Computed values

crystal; symmetry; case; functional; remark; result
bare α-Al2O3(0001); -; "C atom (in C4H12NSi; bonded to 3 H and N; one of 2 alike) of the adsorbed product of the step SiMe2(NMe2)2 → SiMe2(NMe2)* + NMe2*, coverage 0.73 per nm²"; r2SCAN ΔSCF on r2SCAN+rVV10 geometries; "not checked against measurements; the product may have lower forms"; "C 1s BE shift referenced to C attached to 3 H and one N in BDMADMS vapor -0.31 eV; initial-state term of the carbon 1s core-level shift (CLS), taking carbon bonded to 3 H and N in an isolated (CH₃)₂Si[N(CH₃)₂]₂ molecule as zero 0.62 eV; final-state contribution to the C 1s binding-energy shift relative to C bonded to 3 H and N in gas-phase SiMe2(NMe2)2 -0.93 eV"
low-cristobalite SiO₂(101) (single-silanol coverage: 4.9 nm⁻²); -; gain peak (mostly the O-H stretch of weakly hydrogen-bonded OH bonded to Si) in the infrared difference spectrum (after less before, reacting groups only, field normal to the surface, 20 cm-1 line width) of the step O-H* + Hf(OMe)4 → O-Hf(OMe)3* + MeOH, 1.6 nm² cell; r2SCAN+rVV10; "such values missed their lab check in r2SCAN+rVV10; the product may have lower forms"; wave number (harmonic) 3741 cm^-1
gaseous SnMe3(OPh); -; name: trimethyl(phenoxo)tin; ωB97M-V//ωB97X-D3(BJ); not checked against measurements; "vertical ionization energy 7.72 eV; ionization energy (adiabatic) 7.29 eV; EA (adiabatic) 0.12 eV; anion VDE 2.02 eV"
a-MoO₃ surface (4.1 OH nm⁻²) representing the native oxide of molybdenum; -; reaction OH* + BuPO3H2 → O2P(OH)Bu* + H2O (BuPO3H2 = butylphosphonic acid), 1.46 nm² cell, gas at 10 Pa; transition-state theory on HSE06-D3(BJ)//r2SCAN+rVV10; "r2SCAN+rVV10 missed its lab check on sticking probabilities; a higher saddle may lie on the way; no saddle was found; one patch of a glass that a learned potential made; the path is probably at a poor site"; log10 of the reaction probability at 250 °C -0.5
amorphous mixed oxide of indium, gallium and zinc in the atomic proportions 1:2:1; -; "O atom (neighbours Ga at 1.84 Å (which has 3 O), Zn at 1.96 Å (4 O), In at 2.23 Å (6 O); 3.27 Å from the defect) at an O vacancy (charge +1; the missing O was bonded to 2 In and 1 Ga; nearest metals Ga at 1.9 Å, In at 2.2 Å, In at 2.3 Å, Zn at 2.9 Å and In at 3.7 Å)"; LAK on r2SCAN geometries; "not checked against measurements; a learned potential made the glass; this form is never the stable one in HSE06"; "¹⁷O Fermi contact term -34.6 MHz; ¹⁷O HFC tensor principal value of least magnitude -26.1 MHz; ¹⁷O hyperfine principal value (intermediate in magnitude) -26.4 MHz; principal value of A(¹⁷O) with the largest magnitude -51.2 MHz"
two-atom system of uncharged Rb and Tl in free space; -; lowest electronic state found, spin-unrestricted; scalar-relativistic MP2; unlike r2SCAN's; Nα − Nβ at R = 0.6 Å 2
bare W(110) versus amorphous TiO2 with 4.1 OH per nm²; -; "initial uptake of tetrakis(dimethylamido)hafnium after the inhibitor acetylacetone (enol) (100 Pa; a layer with a one-molecule gap in each cell wherever it stays), precursor at 10 Pa"; transition-state theory on optB88-vdW//r2SCAN+rVV10 (no better than guessing on published processes); "r2SCAN+rVV10 missed its lab check on sticking probabilities; first steps on ideal surfaces, not a film's selectivity; one patch of a glass that a learned potential made; this approach missed its lab check on selectivity; uptake on W(110) is rough"; log10 of the relative uptake rate on W(110) versus TiO₂ at 150 °C -3.6
freestanding (100)-oriented tetragonal HfO₂ (P42/nmc) thin film with a thickness of 8 cation layers; -; indexed on a 3.6 × 3.6 × 5.2 Å cell, at -1.5% biaxial strain, bare; r2SCAN+rVV10; "not checked against measurements; the film left that phase as it relaxed, and what it became depends on the search"; "layer-averaged cation Bader charge (cation layer 1 from the surface, mean of top and bottom) 2.60 e; layer-averaged cation Bader charge (cation layer 2 from the surface, mean of top and bottom) 2.63 e; layer-averaged cation Bader charge (cation layer 3 from the surface, mean of top and bottom) 2.64 e; layer-averaged cation Bader charge (cation layer 4 from the surface, mean of top and bottom) 2.65 e"
a shorted capacitor of wurtzite AlN (0001) between Co(0001) electrodes; -; 8 cation planes thick, hcp Co strained to fit the film, abrupt single-domain model, planes counted from the interface that the polarization points away from; r2SCAN+rVV10; "not checked against measurements; an electrode reconstructed"; "local cation–anion polar displacement normal to the interface at cation plane 7 0.59 angstrom; local cation–anion polar displacement normal to the interface at cation plane 8 0.63 angstrom"
substitutional Al on the Hf site in freestanding 1T-HfS₂ monolayer; -; -; r2SCAN+rVV10; "depends on the cell's size; a carrier spreads over the cell; not checked against measurements"; formation energy when neutral (from fcc Al and hcp Hf) 3.55 eV
zincite (ZnO); -; Br-on-O substitution (Br_O), in the growth that favours it most, with chemical potentials relative to the elements of -1.57 eV for Br and -3.28 eV for O; r2SCAN with HSE06 band edges; "not converged with the cell's size; not checked against measurements"; "defect formation energy of the +1 charge state for EF at the valence band edge -1.26 eV; defect formation energy at mid-gap 0.01 eV"
MoO2Br2 adsorbed on Mo(110) precovered with 7.1 NH per nm²; -; 1.12 nm² cell; r2SCAN+rVV10//rev-vdW-DF2; "the same calculation in rev-vdW-DF2 missed its lab check on clean surfaces; the layer rearranges into a higher form than its reference, and a lower one may exist; the layer has a lower arrangement that the search missed; the search may have missed a lower arrangement of the layer"; adsorption energy (negative values indicate binding) -5.34 eV
monoclinic ZrO₂; -; C-C pair (C_O–C_O), in its lowest form at each charge; HSE; not checked against measurements; "hydrostatic strain-induced shift in formation energy for charge state q = +2 at ΔV/V = -1.5%, with EF at the valence band maximum 54 meV; hydrostatic strain-induced shift in formation energy for charge state q = +2 at ΔV/V = +1.5%, with EF at the valence band maximum -93 meV; E_form(ε_biax = -2%) − E_form(ε_biax = 0), (001) plane, q = +2, EF = EV 49 meV; E_form(ε_biax = +2%) − E_form(ε_biax = 0), (001) plane, q = +2, EF = EV -182 meV; ΔEf (q = +2, EF = E_VBM) at -1% strain under uniaxial stress along [100] 4 meV; ΔEf (q = +2, EF = E_VBM) at +1% strain under uniaxial stress along [100] -16 meV"
third intermediate in the aqueous cleavage of the Si-N bond of Si(NH2)3-N(CH3)SiH3 (a cluster model of SiCN) by HF2⁻; -; "3 further explicit waters, etchant at 1 mol/L, associative path; at this point: adduct"; B3LYP-D4/C-PCM; -; "Si(central)–N(leaving) bond length 2.102 angstrom; silicon–fluorine distance in the new bond 1.725 angstrom; bond angle between the newly attached and departing groups 177 deg"
clean tungsten (110) surface; -; "reaction [C5H14NSi]* + HfCp2Cl2 → Cl* + [C5H14NSi]Hf(C5H5)2Cl* (HfCp2Cl2 = dichlorobis(cyclopentadienyl)hafnium) at a full inhibitor layer of (dimethylamino)trimethylsilane (bound by SiMe3(NMe2) → SiC5H14N* + ½ H2; 2.0 per nm²), 1.48 nm² cell, gas at 10 Pa"; transition-state theory on optB88-vdW//r2SCAN+rVV10; "not checked against measurements; the top may be a constrained point on the way into the layer; with estimated vibrations"; lg(k/s⁻¹) for the reaction starting from the adsorbed state, 250 °C 1.2
gas-phase reaction SiF3CH3 → CH3F + SiF2; -; -; optB88-vdW//PBE0-D3(BJ); not checked against measurements; ΔHr(T = 298 K) 374.0 kJ/mol
gas-phase reaction N(CH3)3 → CH3N(CH2)CH3 + H; -; -; optB88-vdW//PBE0-D3(BJ); not checked against measurements; ΔHr(T = 298 K) 371.9 kJ/mol
beta-MoSi₂; #180; interstitial Na (Naᵢ); HSE; "an unsure finite-size correction; the carriers may be the host's own; a lower state may be missing; this method missed its lab check"; "(+1/0) level relative to the valence band maximum 0.22 eV; (+1/0) level's depth below the conduction band minimum 0.31 eV"
β-Si₃N₄ (0001) with surface densities of 6.0 nm⁻² for NH₂ and 6.0 nm⁻² for NH; -; "surface N atom (bonded to H and Si, and to Hf of the adsorbate; accepting an H bond from N; 0.1 Å above the adsorbate-free surface's top heavy atom) beside the adsorbed product of the step N-Hf(NMe2)3* + N2H4 → N-Hf(NMe2)2(NHNH2)* + HNMe2 (earlier: Hf(NMe2)4 binds at N-H and loses NMe2 as HNMe2), coverage 0.67 per nm²"; r2SCAN on r2SCAN+rVV10 geometries; the product may have lower forms; "ground-state q_Bader(N) -1.80 e; final-state partial charge on N from Bader analysis, including the charge of the core hole -1.48 e"
gas-phase dissociation Ta(tBu)F4⁺ → Ta(tBu)F3⁺ (rearranged) + F; -; -; ωB97M-V//ωB97X-D3(BJ); not checked against measurements; dissociation energy at 0 K 3.86 eV
dysprosium-doped HfO₂, antipolar orthorhombic phase (Pbca), 6.25% of cation sites doped, 1.56% of oxygen sites vacant as compensation; -; stress-free, one quasi-random Hf30Dy2O63 cell; DFT-LDA; not checked against measurements; "pseudocubic lattice parameter, shortest axis 4.981 angstrom; bpc (apc ≤ bpc ≤ cpc) 5.023 angstrom; length of the longest pseudocubic cell edge 5.191 angstrom"
4H-SiC; #186; Au-on-C substitution (Au_C), 4H polytype, hexagonal (h) C site, charge +3, no free-carrier scattering, averaged over directions; HSE06 (partly with r2SCAN force constants) + T-matrix and Boltzmann transport; "the same calculation in r2SCAN missed its lab check on dopants that give free carriers; the defect's scattering is probably a little low; from a small supercell, whose images affect the defect strongly"; "defect density threshold for 10% suppression of κph at room temperature 1.3e+18 per cm³; defect density threshold for 50% suppression of κph at room temperature 3.2e+19 per cm³"
bare TiN(100) slab; -; "reaction Ru(PhEt)(Et-chd) → Ru(PhEt)* + Et-chd* (Ru(PhEt)(Et-chd) = (1-ethyl-1,4-cyclohexadiene)(ethylbenzene)ruthenium) at a full inhibitor layer of aniline (bound by aniline → C6H6N* + ½ H2; 4.5 per nm²), less one molecule per cell,, 1.78 nm² cell, gas at 10 Pa"; transition-state theory on r2SCAN+rVV10; "not checked against measurements; a by-product's leaving isn't counted; a higher saddle may lie on the way; from a constrained structure, not a true saddle; its electronic state is in doubt; with estimated vibrations"; "log10 of the net turnover frequency in s⁻¹ at 150 °C, neglecting competing reactions -22.2; log10 of the net turnover frequency in s⁻¹ at 250 °C, neglecting competing reactions -18.2; log10 of the net turnover frequency in s⁻¹ at 350 °C, neglecting competing reactions -15.5"
polar orthorhombic (Pca21) HfO2 with Sr on 3.12% of the cation sites and compensating vacancies on 1.56% of the O sites; -; (001) film at 0% biaxial strain, one quasi-random Hf31SrO63 cell, lowest unconstrained path found for polarization reversal in 32 formula units; r2SCAN+rVV10; not checked against measurements; polarization reversal barrier 36.0 meV per formula unit
SiHMe3 adsorbed on Si(100)-(2×1), with one NH2 and one H on each dimer, and every NH2 on the same side of the row; -; coverage 0.85 per nm², intact; RPBE-D3//r2SCAN+rVV10; not checked against measurements; E_ads (negative for stable adsorption) -0.40 eV
Lu-substituted wurtzite GaN (8.33% cation-site substitution); -; (0001) film at +1% biaxial strain, one quasi-random Ga44Lu4N48 cell; r2SCAN+rVV10; not checked against measurements; "unit-cell parameter a 3.253 angstrom; c-axis lattice constant 5.171 angstrom"
a free-standing (100) film of 8 cation layers cut from body-centred tetragonal (P42/mnm) AlN; -; indexed on a 5.3 × 5.3 × 3.1 Å cell, bare; r2SCAN+rVV10; not checked against measurements; "surface stress f along the 3.10 Å cell axis (f > 0 for tension) -2.59 N/m; surface stress component perpendicular to the 3.10 Å axis (positive in tension) -2.95 N/m; magnitude of the surface shear stress along the 3.10 Å cell edge 0.00 N/m"
amorphous InGaO_x (In/Ga = 1/5); -; O atom (bonded to 1 In and 2 Ga at 1.81 to 2.16 Å), defect-free, quenched sample 1; HSE06 on r2SCAN geometries; "such values missed their lab check; a learned potential made the glass"; ¹⁷O NMR quadrupolar coupling parameter C_Q 6.47 MHz
non-polar orthorhombic (Pbcn) HfO2 with Al on 6.25% of the cation sites, compensating vacancies on 1.56% of the O sites and uncompensated vacancies on 1.56% of the O sites; -; stress-free, one quasi-random Hf30Al2O62 cell; GGA-PBEsol; not checked against measurements; energy relative to the polar o-phase (Pca2_1) 72.1 meV per formula unit
amorphous mixed oxide of indium, gallium and zinc in the atomic proportions 3:2:1; -; "H atom (neighbours Zn at 1.77 Å (which has 5 O), In at 2.19 Å (4 O); nearest O at 2.54 and 2.70 Å) at an O vacancy holding one H (charge 0; as H on metal; the missing O was bonded to 1 In, 2 Ga and 1 Zn; nearest metals In at 1.8 Å, Ga at 2.0 Å, Zn at 2.2 Å, Ga at 2.5 Å and Ga at 3.5 Å)"; HSE06 on r2SCAN geometries; "a learned potential made the glass; it may ionize in a larger cell; this form is never the stable one in HSE06"; s-orbital spin population in the atom's PAW sphere 0.075 electrons
the reaction Al(Me-amd)(CH3)* → Al(Me-amd)* + CH3* on Ni(111); -; Me-amd: N,N'-dimethylacetamidinate; harmonic transition-state theory on RPBE//rev-vdW-DF2; -; "log₁₀ of the forward rate constant kf (s⁻¹) at 200 °C 13.0; log₁₀ of the forward rate constant kf (s⁻¹) at 300 °C 13.1; log₁₀ of the forward rate constant kf (s⁻¹) at 400 °C 13.1; log10(k_rev/s⁻¹) at 300 °C, per site at unit coverages 4.0"
O_i in low-density a-InGaZnO₄ (ρ = 5.24 g/cm³); -; at a site where it rests at charge 0 as a peroxide ion, with O bonded to In at 2.18 Å, In at 2.21 Å, and O bonded to Ga at 1.96 Å, In at 2.22 Å; HSE; "a learned potential made the glass; not checked against measurements, and a related check on crystals missed; a single hole may be bound too weakly; one site in one model; a lower form of another sort isn't counted"; effective correlation energy U -1.00 eV